Simulation summary

Within RPBE + transition-state theory with r²SCAN vibrations, Al₆Re [No. 63] (0.2 at.% excess Al) (remark: the same calculation in r2SCAN missed its lab check on diffusion in compounds; a lower path may exist; may not be converged with the cell's size) is found to have a diffusion activation energy Q of Re along [010] for net transport, not tracer diffusion, at 300 °C of 4.01 eV, a base-10 logarithm of the net-transport diffusion coefficient of rhenium along [010], as distinct from its tracer value, in cm²/s at 100 °C of -56.5, a base-10 logarithm of the net-transport diffusion coefficient of rhenium along [010], as distinct from its tracer value, in cm²/s at 300 °C of -37.6 and a base-10 logarithm of the net-transport diffusion coefficient of rhenium along [010], as distinct from its tracer value, in cm²/s at 400 °C of -32.4.